Simulation summary

PBE0-D3(BJ)//ωB97X-D3(BJ) predicts that cleavage of the GaBr<sub>2</sub>–Cl bond in gas-phase GaClBr<sub>2</sub> (remark: not checked against measurements) has a bond cleavage energy at 0 K of 3.98 eV.

PBE0-D3(BJ)//ωB97X-D3(BJ) gives the gas-phase dissociative electron attachment e⁻ + SiH2(NMe3) → SiH(NMe3) + H⁻ (remark: not checked against measurements) a thermodynamic threshold (T = 0 K) of 2.57 eV.

rev-vdW-DF2//r²SCAN+rVV10 predicts that the reaction Ti(acac)* + 3 F* → Ti vacancy + TiF3(acac)(g) at a top Ti atom (originally bonded to 4 O and 2 F) on fluorinated anatase TiO2(101), with 10.3 F per nm² (1.16 nm² cell) (remark: not checked against measurements) has a desorption energy of the volatile etch product of 3.05 eV.

r²SCAN with HSE06 band edges predicts that interstitial B in GaAl7N8 in Cm (an ordered alloy, in the growth that favours it most, with chemical potentials relative to the elements of -1.45 eV for B) (remark: a lower state may be missing; an unsure finite-size correction; not checked against measurements) has an E<sub>form</sub> at the VBM (q = +3) of -1.24 eV and an E<sub>form</sub> at the VBM (q = -3) of 22.72 eV.

r2SCAN meta-GGA gives Pd on Si's site in beta-Si3N4 in P63/m (net spin 2 μB at charge -2 and 1 μB at charge -3) (remark: this method missed its lab check) a (−3/−2) defect level above the top of the valence band of 3.37 eV and a (−3/−2) defect level below the bottom of the conduction band of 1.62 eV.

GGA-PBEsol predicts that the nitrogen–vacancy pair moving on the silicon sublattice in 3C-carborundum in F-43m (path: the lowest for long-range travel, charge -1) (remark: a rival form or path lies close; not checked against measurements) has a migration volume ΔV<sub>m</sub> = ∂E<sub>m</sub>/∂P of 8.6 Å^3, a lowest slope of migration energy vs. tensile biaxial strain in the (001) plane among hop orientations of -216 meV/%, a dE_m/dε for in-plane biaxial strain, (001) plane (ε > 0 in tension, max. over orientations) of -74 meV/%, a lower limit over orientations of the slope of hopping barrier versus tensile strain, uniaxial loading along [110] of -220 meV/% and a (∂E<sub>m</sub>/∂ε)_max over orientations, uniaxial stress along [110], tension positive of 141 meV/%.

B2GP-PLYP-D3(BJ)//ωB97X-D3(BJ) gives gaseous Fe(CO)3(NH3)⁻ (doublet, anion of: amminetricarbonyliron) an electronic energy of the quartet relative to the doublet of 0.16 eV.

rev-vdW-DF2 with HSE06 band edges gives sodium in an interstitial position in tetraboron carbide in Cm (atoms exchanged with reservoirs of the pure elements) (remark: a lower state may be missing; not checked against measurements) a midgap formation energy of 4.74 eV and a thermodynamically stable charge state at E<sub>F</sub> = E<sub>VBM</sub> + E<sub>g</sub>/2 of 1 e.